Simulation summary

Calculations on the etch step *Hf + *OH + HF(g) + HF(g) → *Hf-F + HF(g) + H2O(g) (HF turning OH into H2O, with a second HF as the proton's relay) on hydroxylated monoclinic HfO₂(-111) slab with surface densities of 2.3 terminal OH, 2.3 bridging OH and 2.3 H₂O per nm² (in-plane supercell area: 1.31 nm2) with r2SCAN+rVV10 (remark: not checked against measurements; a barrierless path may exist; a better way to the gas may need less; a higher saddle may lie on the way; a lower path may exist; the saddle covers only a later part of the step) yield an Ea,overall (largest rise from any state to a later one, incl. desorption) of 2.19 eV.
Calculations on GaN:Zn,Zr (12.5 and 12.5 cat%, respectively), layered hexagonal structure with the layers fixed flat (zero stress, one Ga₃₆Zn₆Zr₆N₄₈ special quasirandom structure (SQS)) with r2SCAN+rVV10 yield a crystal volume per cation-sublattice site of 23.20 Å³ and a ratio of lattice constants c/a of 1.402.
With DD-RSH-CAM, we obtain for F on Te's site in ZnTe [F-43m] (remark: this method missed its lab check) a highest stable charge q of 1 e and a minimum stable charge state of -1 e.
Calculations on BiPd₂O₄ [P-1] (structure optimized with r2SCAN, axes chosen so that c > b > a) with GGA-PBEsol (remark: it has a gap, or nearly one, in some functional, so may be no metal) yield a mean Fermi velocity vF of 1.97 ×10⁵ m/s.
With r2SCAN+rVV10, we obtain for tetragonal (P42/nmc) ZrO₂:In with In at a cation-site fraction of 12.5% and compensating V_O at an O-site fraction of 3.12% (zero stress, one Zr₂₈In₄O₆₂ special quasirandom structure (SQS)) an average effective coordination number of In of 6.2, a mean bond distance of In to its bonded neighbours of 2.194 Å, an average effective coordination number of Zr of 6.7, a mean bond distance of Zr to its bonded neighbours of 2.156 Å, an average effective coordination number of O of 3.4 and a mean bond distance of O to its bonded neighbours of 2.159 Å.
With r2SCAN-D4//ωB97X-D3(BJ), we obtain for gaseous Ru(dmae)⁻ (quintet, anion of: (2-dimethylaminoethoxo)ruthenium) a triplet energy relative to the quintet (without ZPE) of 0.36 eV.
Calculations on wurtzite Al₀.₇₅Sc₀.₂₅N containing 8.33 at.% gallium relative to total cations ((0001) epitaxial film, biaxial strain of +2%, alloy modelled by one Al₃₂Sc₁₂Ga₄N₄₈ SQS, spatially uniform P reversal passing through hexagonal BN-like layers) with LDA (remark: the same calculation in r2SCAN+rVV10 missed its lab check; real films switch at far lower fields) yield a forward-switching intrinsic Ec, from the steepest gradient of the energy–polarization path of 16.4 MV/cm and an intrinsic coercive field from the maximum slope of the switching path, backward of 15.8 MV/cm.
Calculations on interstitial C in zinc-blende AlP [F-43m] with DD-RSH-CAM (remark: a lower state may be missing; this method missed its lab check on levels) yield a ZPL energy for electron capture by the +1 charge state of 1.52 eV, an E_rel (e⁻ capture at q = +1) of 0.35 eV, an average phonon energy for electron capture in charge state +1 of 68 meV, a lower bound on the HR factor for electron capture at charge +1 of 5.1, a classical ΔEb for nonradiative electron capture at charge +1 of 0.99 eV and an Eem (radiative e⁻ capture, initial charge +1) of 1.17 eV.
Calculations on the O atom (of those within 4 Å) whose 1s level changes most at an O vacancy holding one H (charge +1) in amorphous oxide with a metal composition of In:Ga:Zn = 1:2:1 with r²SCAN (remark: such values missed their lab check; a learned potential made the glass; some sites include a lasting rearrangement of the glass) yield a ¹⁷O NMR quadrupolar coupling magnitude abs(C_Q), averaged over 12 sites of 4.59 MHz, a ¹⁷O C_Q magnitude (min of 12 sites) of 1.72 MHz, a maximum magnitude of the ¹⁷O quadrupolar coupling constant C_Q over 12 sites of 6.58 MHz and a 1σ width of the distribution of oxygen-17 quadrupolar coupling (C_Q) magnitudes over 12 sites of 1.71 MHz.
With B2GP-PLYP-D3(BJ)//ωB97X-D3(BJ), we obtain for the gas-phase dissociative electron attachment e⁻ + InH(OtBu) → InH + OtBu⁻ (remark: not checked against measurements) a thermodynamic threshold (T = 0 K) of 0.18 eV.
Calculations on a vacancy of Zr in monoclinic ZrO2 [P21/c] (net spin 0 μB at charge 0 and 1 μB at charge -1) with HISS (remark: a lower electronic state was found; from an extrapolated curve; such values missed their lab check) yield an E_rel (q = -1, from the q = 0 geometry) of 4.85 eV.
Calculations on Si/β-Si₃N₄(0001) (single adatom, clean surface) with GGA-PBEsol (remark: not checked against measurements; the adatom is metastable, as it's lower once it enters or rearranges the surface; the surface is metastable, as it has a lower form) yield an adsorption energy relative to the free atom (negative = bound) of -5.076 eV.